{"formula": "(0001)-oriented apatite-type Ba5V3O12F surface", "case": "outermost layer a half layer of Ba, subsurface 3 O, from the bulk band edges", "xc": "HSE06", "ionization potential (IP) [eV]": 6.43}